compound & space group & system & theory & remark & result \\
\hline
FeRuSc4 & I422 & at 4 gigapascals & DFT (r2SCAN) & - & lattice constant a 6.203 Å; c lattice constant 5.742 Å; crystal density 5.062 g/cm³; mean NN distance 2.696 Å; mean distance between the iron site and the 10 closest atoms 2.731 Å \\
Ag2Br2I2Zn & P1 & - & GFN1-xTB (tight binding) & - & polycrystalline shear wave velocity 1.130 km s⁻¹; θD^el 116.2 K \\
BaPb6Zn & P4/mmm & - & DFT (PBEsol) & - & lowest ω_opt(Γ) (< 0 if imaginary) 20.51 cm-1 \\
FeNiSn & F-43m & - & DFT (PBEsol) & - & crystal density 8.109 g/cm³; mean NN distance 2.494 Å; lattice constant a 5.760 Å; mean distance between the iron site and the 4 closest atoms 2.494 Å \\
CsMoSO6 & P312 & - & DFT (r2SCAN) & - & crystal density 4.179 g/cm³; mean NN distance 1.866 Å; lattice constant a 4.957 Å; c lattice constant 6.665 Å; mean distance between the sulfur site and the 6 closest atoms 1.682 Å \\
CrGe4NiY2 & Amm2 & - & DFT (r2SCAN) & not the ground state; without LO-TO splitting & top zone-centre optical mode 298 cm-1 \\
Cu3V & Pm-3m & - & hybrid DFT (HSE06) & doubtful & Voigt–Reuss–Hill shear modulus 45.48 GPa; E_VRH 120.3 GPa; C11 152.1 GPa; C12 93.50 GPa; C44 61.07 GPa; Poisson's ratio (Hill) 0.323 \\
Ga2NNiPt & P4/mmm & at 10 gigapascals & PBEsol+DMFT & - & largest lasting magnetic moment of any d shell in the paramagnetic regime 0.146 Bohr magnetons; maximum equal-time d-shell moment 1.032 Bohr magnetons; quasiparticle mass enhancement factor m*/mb 1.259 \\
Sc4RhCo2Hg & R-3m & -2.4% biaxial strain in the (0001) plane & DFT (r2SCAN) & - & near-Fermi-level density of states (DOS, window half-width ≈ 0.2 eV) 0.640 states/eV per atom; DOS spin polarization near EF -10.25 %; largest single-site spin moment (m_max) 1.539 Bohr magnetons \\
Bi2IInS4 & C2/m & - & DFT-LDA & doubtful: it includes the strain energy of another functional's geometry & formation energy from the elements -0.59 eV per atom \\
C4H6 & C2/m & under biaxial strain of -1.5% in the (001) plane & DFT (r2SCAN) & doubtful & directionally averaged hole effective mass (harmonic mean) 1.243 m_e \\
Ag2O & R-3m & under biaxial strain of +3.6% in the (0001) plane & DFT (PBEsol) & - & near-Fermi-level density of states (DOS, window half-width ≈ 0.2 eV) 0.643 states/eV per atom; E(ε) − E(0) 8.515 meV per atom; mean biaxial stress (tension positive) 2.757 GPa \\